Computed values

DFT-PBEsol predicts that cubic Fe3CoN4 in P-43m (biaxially strained by +1.5% in the (001) plane, cell otherwise fixed) has a DOS near E_F (about ±0.2 eV) of 0.561 states/eV per atom, an E_strain of 7.760 meV atom⁻¹ and an average in-plane stress (tensile positive) of 8.850 GPa.
DFT (LDA) predicts that Li2CdSn in F-43m has a DOS near E_F (about ±0.2 eV) of 0.091 states/eV per atom.
OFR2 predicts that orthorhombic Y4SiGeS2 in Cmmm has a DOS near E_F (about ±0.2 eV) of 0.182 states/eV per atom.
TASK gives cubic Sr2ZrPdO6 in Fm-3m (remark: doubtful) a CBM effective mass of 0.37 m_0.
DFT (LDA) predicts that Cd3Mg3S2Te4 in P3m1 has a CBM effective mass of 0.16 m_0.
WC gives Z phase (NbCrN) a DOS near E_F (about ±0.2 eV) of 0.387 states/eV per atom.
DFT-HSE06 predicts that orthorhombic MgIrRuCoC in Pmmm has a DOS near E_F (about ±0.2 eV) of 0.301 states/eV per atom, a Hill shear modulus of 152.1 GPa, a Hill-averaged Young's modulus of 379.6 GPa, a ν (Hill average) of 0.248, a longitudinal wave speed c_L in a polycrystal of 6.512 km s⁻¹ and a transverse acoustic velocity v_T in polycrystalline form of 3.772 km s⁻¹.
DFT-PBEsol predicts that tetragonal Hf6Ga2Ge in P4/mmm has a reflectance at 589 nm of 55.53 %, a real part of the complex refractive index at 589 nm of 3.468, a real part of the complex refractive index at 193 nm of 1.426 and an absorption index k at 193 nm of 2.177.
r2SCAN+SOC gives CrB-type YGe in Cmcm a DOS near E_F (about ±0.2 eV) of 0.457 states/eV per atom and a Fermi velocity averaged over the Fermi surface of 4.962 10⁵ m/s.
DFT-r2SCAN predicts that rhombohedral Ga4BP5 in R3m (pressurized to 9 GPa) has a V/N of 17 Å³ per atom.
MS-B86bl predicts that rhombohedral Ni4B in R-3m (remark: doubtful: it includes the strain energy of another functional's geometry) has a ΔH_f of 0.0 eV/atom.
TM predicts that cubic NbMnRuGa in F-43m ((001)-plane biaxial strain: -1.5%) has a DOS near E_F (about ±0.2 eV) of 0.820 states/eV per atom, a Fermi velocity averaged over the Fermi surface of 2.054 10⁵ m/s, a spin polarization near E_F of -89.00 % and a largest local magnetic moment (spin contribution) of 0.997 μ_B.